DFT results

Compound	Space group	Case	Theory	Vacuum work function [eV]
GaGe2Sb	I-42d	(110) surface, 10.4 Å film	DFT (r2SCAN)	4.50
V4W5	C2/m	(010) surface, 6.5 Å film	DFT (r2SCAN)	4.90
Ca5LaN4	C2/m	(010) surface, 5.4 Å film	DFT (r2SCAN)	2.29
tetragonal Fe2RhAu (100) surface	I4/mmm, no. 139	5.7 Å thick film	DFT (r2SCAN)	4.72
tetragonal Ta2Mo3 (110) surface	P4/mmm, no. 123	4.5 Å thick film	DFT (LDA)	4.50
hexagonal Cu3Al (0001) surface	P63/mmc, no. 194	8.4 Å thick film	MGGAC	4.87
cubic RuRhZnSn (110) surface	F-43m, no. 216	8.7 Å thick film	SOGGA	4.68
Ca8Mg2Rh	C2/m	(001) surface, 20.1 Å film	DFT (r2SCAN)	2.87